DFT results

layered perovskite distrontium ruthenate, (001) facet, thickness t = 12.7 Å by PBEsol+DMFT → largest lasting moment of a d shell in the paramagnet 0.900 μB, largest instantaneous moment of a d shell 1.754 μB, mass enhancement of the quasiparticles 1.994
cubic Laves phase SmRh2 by PBEsol+DMFT → largest lasting moment of a d shell in the paramagnet 0.048 μB, largest instantaneous moment of a d shell 1.246 μB
FePd2SeS (space group #46) by PBEsol+DMFT → largest lasting moment of a d shell in the paramagnet 0.490 μB, largest instantaneous moment of a d shell 1.843 μB, mass enhancement of the quasiparticles 1.521
Ti2C (dititanium carbide) (space group #227), yttrium at the titanium position, 1 in every 32 substituted by PBEsol+DMFT → largest lasting moment of a d shell in the paramagnet 0.076 μB, largest instantaneous moment of a d shell 1.570 μB
MnCoPtAl (space group #216), (110) facet, thickness t = 6.3 Å by PBEsol+DMFT → largest lasting moment of a d shell in the paramagnet 3.939 μB, largest instantaneous moment of a d shell 4.032 μB
CoTi2S4 (space group #12), (001) facet, thickness t = 5.1 Å by PBEsol+DMFT → largest lasting moment of a d shell in the paramagnet 0.565 μB, largest instantaneous moment of a d shell 1.571 μB, mass enhancement of the quasiparticles 1.421
HfTa2Nb2, (0001)-oriented film, ca. 10 Å thick, in the ordered crystal's own setting, outermost Ta sites occupied by V by PBEsol+DMFT → largest lasting moment of a d shell in the paramagnet 1.480 μB, largest instantaneous moment of a d shell 2.402 μB, mass enhancement of the quasiparticles 1.774
Hf2TiV2S10 (space group #164), iron at the vanadium position, 1 in every 6 substituted by PBEsol+DMFT → largest lasting moment of a d shell in the paramagnet 1.890 μB, largest instantaneous moment of a d shell 2.333 μB
ScCoPtGa (space group #216) by PBEsol+DMFT → largest lasting moment of a d shell in the paramagnet 0.835 μB, largest instantaneous moment of a d shell 1.546 μB, mass enhancement of the quasiparticles 2.672
Ba2MnPt3Sn4 (space group #115), neutral vacant tin site (site 1 of 3), 30-atom host supercell by PBEsol+DMFT → largest lasting moment of a d shell in the paramagnet 3.617 μB, largest instantaneous moment of a d shell 3.732 μB
NbW3S5Te3 (space group P3m1), P substituting for S (site 3 of 5), 1 in 15 by PBEsol+DMFT → largest lasting moment of a d shell in the paramagnet 0.302 μB, largest instantaneous moment of a d shell 1.728 μB
TiTlSn (space group #11) by PBEsol+DMFT → largest lasting moment of a d shell in the paramagnet 0.177 μB, largest instantaneous moment of a d shell 1.677 μB, mass enhancement of the quasiparticles 1.172
MgMnCu2S4 (space group I-42m) by PBEsol+DMFT → largest lasting moment of a d shell in the paramagnet 3.229 μB, largest instantaneous moment of a d shell 3.501 μB
Mn4Cr3Ru (space group #47) by PBEsol+DMFT → largest lasting moment of a d shell in the paramagnet 1.488 μB, largest instantaneous moment of a d shell 2.387 μB, mass enhancement of the quasiparticles 1.994
Ti2Pd5Cu (space group #139) by PBEsol+DMFT → largest lasting moment of a d shell in the paramagnet 0.502 μB, largest instantaneous moment of a d shell 1.650 μB, mass enhancement of the quasiparticles 1.391
TiMnO4 (space group #14), neutral vacant titanium site, 36-atom host supercell by PBEsol+DMFT → largest lasting moment of a d shell in the paramagnet 2.900 μB, largest instantaneous moment of a d shell 3.122 μB
FeNbGe2 (space group P4/nmm), (100) surface, 3.6 Å film by PBEsol+DMFT → largest lasting moment of a d shell in the paramagnet 0.991 μB, largest instantaneous moment of a d shell 1.991 μB, mass enhancement of the quasiparticles 1.884
RhCu4Al5 (space group #83), (110) facet, thickness t = 9.3 Å by PBEsol+DMFT → largest lasting moment of a d shell in the paramagnet 0.060 μB, largest instantaneous moment of a d shell 1.085 μB, mass enhancement of the quasiparticles 1.019
MnHfAs2 (space group #164) by PBEsol+DMFT → largest lasting moment of a d shell in the paramagnet 3.174 μB, largest instantaneous moment of a d shell 3.404 μB
MnRuCoSi (space group #216), neutral vacant cobalt site, 32-atom host supercell by PBEsol+DMFT → largest lasting moment of a d shell in the paramagnet 3.377 μB, largest instantaneous moment of a d shell 3.574 μB
Pt6Ni5Si (space group #65), (010) facet, thickness t = 11.5 Å by PBEsol+DMFT → largest lasting moment of a d shell in the paramagnet 0.737 μB, largest instantaneous moment of a d shell 1.067 μB, mass enhancement of the quasiparticles 2.167
Mn3Fe2Ge3 (space group #69) by PBEsol+DMFT → largest lasting moment of a d shell in the paramagnet 2.685 μB, largest instantaneous moment of a d shell 3.025 μB
WMo3Se4Te4 (space group Pmm2) by PBEsol+DMFT → largest lasting moment of a d shell in the paramagnet 0.024 μB, largest instantaneous moment of a d shell 1.772 μB
TaCrGaC (space group #164), (11-20) facet, thickness t = 4.5 Å by PBEsol+DMFT → largest lasting moment of a d shell in the paramagnet 0.778 μB, largest instantaneous moment of a d shell 2.095 μB, mass enhancement of the quasiparticles 1.533
MgNiSi (space group #129), (100) facet, thickness t = 3.8 Å by PBEsol+DMFT → largest lasting moment of a d shell in the paramagnet 0.040 μB, largest instantaneous moment of a d shell 0.935 μB, mass enhancement of the quasiparticles 1.089
NbCo (space group #51) by PBEsol+DMFT → largest lasting moment of a d shell in the paramagnet 0.258 μB, largest instantaneous moment of a d shell 1.745 μB, mass enhancement of the quasiparticles 1.363
Tl3FeCl5 (space group #69), cadmium at the thallium position (9-fold site), 1 in every 12 substituted by PBEsol+DMFT → largest lasting moment of a d shell in the paramagnet 3.845 μB, largest instantaneous moment of a d shell 3.868 μB
ferropseudobrookite (iron dititanate), (001) facet, thickness t = 15.0 Å by PBEsol+DMFT → largest lasting moment of a d shell in the paramagnet 3.836 μB, largest instantaneous moment of a d shell 3.866 μB
NiMn2Te4 (space group #141) by PBEsol+DMFT → largest lasting moment of a d shell in the paramagnet 2.901 μB, largest instantaneous moment of a d shell 3.176 μB
Fe5Al8 (space group I-43m) by PBEsol+DMFT → largest lasting moment of a d shell in the paramagnet 1.265 μB, largest instantaneous moment of a d shell 2.028 μB
Rb2MnSe2 (space group #72), neutral rubidium self-interstitial, 30-atom host supercell by PBEsol+DMFT (remark: not the ground state) → largest lasting moment of a d shell in the paramagnet 4.790 μB, largest instantaneous moment of a d shell 4.812 μB
YFe6Ga6 (space group #71), neutral antisite iron on the gallium sublattice (site 2 of 3), 26-atom host supercell by PBEsol+DMFT → largest lasting moment of a d shell in the paramagnet 1.918 μB, largest instantaneous moment of a d shell 2.455 μB